First-principles data

Q: What does HSE06-D3(BJ)//r²SCAN+rVV10 give for the reaction O-HfBr3* + H2S → O-HfBr2(SH)* + HBr (co-reactant's ligand exchange; following O-H* + HfBr4 → O-HfBr3* + HBr; the grafted Hf is bonded to one O and one OH of the surface) on α-cristobalite SiO₂(101) terminated by 4.9 non-geminal single silanol groups per nm² (1.63 nm² supercell) (remark: not checked against measurements)?
A: The adsorption energy prior to reaction, negative for binding is -0.52 eV, the overall reaction energy, from separated reactants to separated products is 0.67 eV, the reaction energy for the lowest-energy site found, between separated reactants and separated products is 0.59 eV, the energy change from separated reactants to products still adsorbed on the surface is 0.28 eV and the energy needed to release the adsorbed product into the gas phase is 0.39 eV.

Q: What does DD-PBE0 on HSE06 geometries give for C on Al's site next to interstitial O in alpha-Al2O3 (R-3c) (charge +2, spin 1/2, about C1 symmetry)?
A: The total aluminum spin population is -0.01 electrons, the total carbon spin population is 0.00 electrons and the total oxygen spin population is 1.01 electrons.

Q: What does HSE06 give for a chromium substitutional on gallium (Cr_{Ga}) in IGZO (P2/m, no. 10) (ordered Ga/Zn rows, net charge +2, S = 1/2 spin state, roughly Cs-symmetric)?
A: The total chromium spin population is 1.04 electrons, the total gallium spin population is 0.00 electrons, the total indium spin population is 0.01 electrons, the total oxygen spin population is -0.05 electrons and the total zinc spin population is 0.00 electrons.

Q: What does PBEsol give for (In, Li) co-doped rutile TiO₂ (1 Ti-site In and 1 interstitial Li in 8 f.u.) (stress-free P1 structure, lowest-energy arrangement identified) (remark: not checked against measurements)?
A: The wavenumber of the lowest-lying optic mode at the Brillouin-zone centre (25-atom cell, no LO–TO splitting) is 62 cm^-1 and the highest long-wavelength optical phonon frequency (25-atom cell, no longitudinal-transverse splitting) is 794 cm^-1.